Computed values

With HSE06, we obtain for tetragonal Ag$_{2}$BeSiTe$_{4}$ in I$\bar{4}$ (carriers: holes) a minimum effective mass of holes over all directions at the HSE06 level of 0.28 m0, a HSE06 hole effective mass along the heaviest direction of 0.51 m0, an assured HSE06 hole DOS effective mass of 0.39 m0, a HSE06 hole complexity factor of 0.9, an assured HSE06 complexity factor for holes of 0.9 and a smallest HSE06 direct gap between the top two valence bands near the band edge of 0.14 eV.
With HSE06, we obtain for Mg3ZnBeTe5 in P21 (carriers: holes) a minimum effective mass of holes over all directions at the HSE06 level of 0.67 m0, a HSE06 hole effective mass along the heaviest direction of 0.94 m0, an assured HSE06 hole DOS effective mass of 0.80 m0, a HSE06 hole complexity factor of 1.0, an assured HSE06 complexity factor for holes of 1.0 and a smallest HSE06 direct gap between the top two valence bands near the band edge of 0.02 eV.
With HSE06, we obtain for hexagonal Ca$_{26}$ThC$_{27}$Se$_{9}$ in P$\bar{6}$m2 (carriers: holes) a minimum effective mass of holes over all directions at the HSE06 level of 0.52 m0, an assured HSE06 hole DOS effective mass of 2.83 m0, a HSE06 hole complexity factor of 3.0, an assured HSE06 complexity factor for holes of 2.7 and a smallest HSE06 direct gap between the top two valence bands near the band edge of 1.23 eV.
With HSE06, we obtain for orthorhombic Mg$_{2}$ZnBeTe$_{4}$ in Pmn2$_{1}$ (carriers: holes) a minimum effective mass of holes over all directions at the HSE06 level of 0.34 m0, a HSE06 hole effective mass along the heaviest direction of 1.16 m0, an assured HSE06 hole DOS effective mass of 0.59 m0, a HSE06 hole complexity factor of 0.9, an assured HSE06 complexity factor for holes of 0.9 and a smallest HSE06 direct gap between the top two valence bands near the band edge of 0.05 eV.
Calculations on monoclinic copper aluminium ditelluride in P2$_{1}$/c (carriers: holes) with HSE06 yield a minimum effective mass of holes over all directions at the HSE06 level of 0.47 m0, a HSE06 hole effective mass along the heaviest direction of 1.02 m0, an assured HSE06 hole DOS effective mass of 0.59 m0, a HSE06 hole complexity factor of 0.8, an assured HSE06 complexity factor for holes of 0.8 and a smallest HSE06 direct gap between the top two valence bands near the band edge of 0.07 eV.
Calculations on monoclinic Mg$_{2}$ZnP$_{3}$H$_{3}$ in C2 (carriers: holes) with HSE06 yield a minimum effective mass of holes over all directions at the HSE06 level of 0.26 m0, a HSE06 hole effective mass along the heaviest direction of 2.56 m0, an assured HSE06 hole DOS effective mass of 1.21 m0, a HSE06 hole complexity factor of 2.6, an assured HSE06 complexity factor for holes of 2.6 and a smallest HSE06 direct gap between the top two valence bands near the band edge of 0.22 eV.
With HSE06, we obtain for monoclinic Mg$_{2}$Al$_{2}$GeTe$_{3}$ in P2$_{1}$ (carriers: holes) a minimum effective mass of holes over all directions at the HSE06 level of 0.28 m0, a HSE06 hole effective mass along the heaviest direction of 8.08 m0, an assured HSE06 hole DOS effective mass of 1.16 m0, a HSE06 hole complexity factor of 3.1, an assured HSE06 complexity factor for holes of 2.4 and a smallest HSE06 direct gap between the top two valence bands near the band edge of 0.21 eV.
With HSE06, we obtain for MgZnAl2GeTe3 in P21 (carriers: holes) a minimum effective mass of holes over all directions at the HSE06 level of 0.20 m0, a HSE06 hole effective mass along the heaviest direction of 3.43 m0, an assured HSE06 hole DOS effective mass of 0.61 m0, a HSE06 hole complexity factor of 1.6, an assured HSE06 complexity factor for holes of 1.6 and a smallest HSE06 direct gap between the top two valence bands near the band edge of 0.11 eV.
With HSE06, we obtain for tetragonal Cu$_{3}$Ga$_{3}$Si$_{5}$P$_{8}$S$_{4}$ in I$\bar{4}$ (carriers: holes) a minimum effective mass of holes over all directions at the HSE06 level of 0.54 m0, a HSE06 hole effective mass along the heaviest direction of 1.16 m0, an assured HSE06 hole DOS effective mass of 1.35 m0, a HSE06 hole complexity factor of 2.9, an assured HSE06 complexity factor for holes of 2.9 and a smallest HSE06 direct gap between the top two valence bands near the band edge of 0.02 eV.
Calculations on monoclinic Ga$_{3}$AlN$_{4}$ in P2$_{1}$/m (carriers: holes) with HSE06 yield a minimum effective mass of holes over all directions at the HSE06 level of 0.30 m0, an assured HSE06 hole DOS effective mass of 1.72 m0, a HSE06 hole complexity factor of 3.4, an assured HSE06 complexity factor for holes of 3.4 and a smallest HSE06 direct gap between the top two valence bands near the band edge of 0.32 eV.
Calculations on tetragonal CuAlSiTe$_{4}$ in I$\bar{4}$ (carriers: holes) with HSE06 yield a minimum effective mass of holes over all directions at the HSE06 level of 0.47 m0, a HSE06 hole effective mass along the heaviest direction of 0.60 m0, an assured HSE06 hole DOS effective mass of 0.48 m0, a HSE06 hole complexity factor of 0.9, an assured HSE06 complexity factor for holes of 0.9 and a smallest HSE06 direct gap between the top two valence bands near the band edge of 0.05 eV.
Calculations on monoclinic Cu$_{2}$Al$_{2}$Te$_{3}$Se in C2 (carriers: holes) with HSE06 yield a minimum effective mass of holes over all directions at the HSE06 level of 0.38 m0, a HSE06 hole effective mass along the heaviest direction of 0.85 m0, an assured HSE06 hole DOS effective mass of 0.52 m0, a HSE06 hole complexity factor of 0.9, an assured HSE06 complexity factor for holes of 0.9 and a smallest HSE06 direct gap between the top two valence bands near the band edge of 0.06 eV.
With HSE06, we obtain for triclinic CH$_{3}$NH$_{3}$TlGe$_{2}$Cl$_{5}$F in P1 (carriers: holes) a minimum effective mass of holes over all directions at the HSE06 level of 0.40 m0, a HSE06 hole effective mass along the heaviest direction of 1.42 m0, an assured HSE06 hole DOS effective mass of 0.82 m0, a HSE06 hole complexity factor of 1.2, an assured HSE06 complexity factor for holes of 1.2 and a smallest HSE06 direct gap between the top two valence bands near the band edge of 0.76 eV.
With HSE06, we obtain for orthorhombic RaIn$_{2}$Te$_{4}$ in Cccm (carriers: holes) a minimum effective mass of holes over all directions at the HSE06 level of 0.31 m0, a HSE06 hole effective mass along the heaviest direction of 1.45 m0, an assured HSE06 hole DOS effective mass of 0.53 m0, a HSE06 hole complexity factor of 1.0, an assured HSE06 complexity factor for holes of 1.0 and a smallest HSE06 direct gap between the top two valence bands near the band edge of 0.13 eV.
Calculations on BaCa2Pb4S7 in C2/m (carriers: holes) with HSE06 yield a minimum effective mass of holes over all directions at the HSE06 level of 0.33 m0, a HSE06 hole effective mass along the heaviest direction of 1.13 m0, an assured HSE06 hole DOS effective mass of 0.55 m0, a HSE06 hole complexity factor of 1.0, an assured HSE06 complexity factor for holes of 1.0 and a smallest HSE06 direct gap between the top two valence bands near the band edge of 0.27 eV.